{"compound": "Al2Au3Ag", "space_group": "C2/m", "method": "r²SCAN", "formation enthalpy [eV/atom]": -0.23}
{"compound": "CaAu2Sb", "space_group": "Fm-3m", "method": "r²SCAN", "formation enthalpy [eV/atom]": -0.53}
{"compound": "C10H13BrN2O4", "space_group": "P21", "method": "r²SCAN+rVV10", "formation enthalpy [eV/atom]": -0.28}
{"compound": "ZnCuSc2", "space_group": "P4/mmm", "method": "r²SCAN", "formation enthalpy [eV/atom]": -0.33}
{"compound": "Ti2CuAg", "space_group": "P4mm", "method": "r²SCAN", "formation enthalpy [eV/atom]": -0.07}
{"compound": "Sn2Au2PtSb2", "space_group": "C2/m", "method": "r²SCAN", "formation enthalpy [eV/atom]": -0.22}
{"compound": "Ce2CaNa3S6", "space_group": "C2/m", "method": "r²SCAN", "formation enthalpy [eV/atom]": -2.02}
{"compound": "Sn6Zr5Sc5", "space_group": "Amm2", "method": "r²SCAN", "formation enthalpy [eV/atom]": -0.67}
{"compound": "AuCu3Sr2As4", "space_group": "P-4m2", "method": "r²SCAN", "formation enthalpy [eV/atom]": -0.59}
{"compound": "BaFe2O7B2", "space_group": "R32", "method": "r²SCAN+U", "formation enthalpy [eV/atom]": -2.39}
{"compound": "Th2Cs2Se5", "space_group": "Cmce", "method": "r²SCAN+rVV10", "formation enthalpy [eV/atom]": -1.92}
{"compound": "GaPt3Si2", "space_group": "P21/m", "method": "r²SCAN", "formation enthalpy [eV/atom]": -0.64}
{"compound": "AlMgLa", "space_group": "Imma", "method": "r²SCAN", "formation enthalpy [eV/atom]": -0.35}
{"compound": "PdCo2Zr3", "space_group": "P4/mmm", "method": "r²SCAN", "formation enthalpy [eV/atom]": -0.41}
{"compound": "alluaudite-like NaCo3H2P3O12", "method": "r²SCAN+U", "formation enthalpy [eV/atom]": -2.04}
{"compound": "Sr5Ge2P6", "space_group": "Pbam", "method": "r²SCAN+rVV10", "formation enthalpy [eV/atom]": -0.99}